First-principles data

r2SCAN+rVV10 predicts that a (001) slab of ErBi$_2$O$_4$I [P4/mmm, No. 123] (remark: may be polar) has a surface energy of 0.97 J/m².
r2SCAN predicts that a (20$\bar{2}$1) slab of Nb$_2$Fe$_3$Al [P6$_3$/mmc, No. 194] has a surface energy of 2.57 J/m².
r2SCAN predicts that a (103) slab of Ti$_3$CN$_2$ [Immm, No. 71] has a surface energy of 1.62 J/m².
r2SCAN gives a (100) slab of Ba$_2$HfTiO$_6$ [P4mm, No. 99] a surface energy of 1.38 J/m².
r2SCAN gives a (101) slab of TlBi$_2$O$_6$ [P4$_2$/mnm, No. 136] a surface energy of 0.74 J/m².
r2SCAN gives the (131) surface of CaNiSn3 [Cmmm] (no spin) a surface energy of 0.77 J/m².
r2SCAN+rVV10 gives a (011) slab of cerussite (PbCO$_3$) a surface energy of 0.45 J/m².
r2SCAN predicts that a (012) slab of Sc$_2$SbSe [Pmmn, No. 59] has a surface energy of 0.91 J/m².